First-principles data

formula & theory & γ_int [J/m²] \\
\hline
Ca2In in contact with AlGaN2(000-1) & r2SCAN & 0.69 \\
GdSi on Si(001), with segregated Pt & r2SCAN & 0.48 \\
ScAs in contact with AlGaN2(000-1) & r2SCAN & 1.10 \\
TaPt2 in contact with Si(111) & r2SCAN & 0.07 \\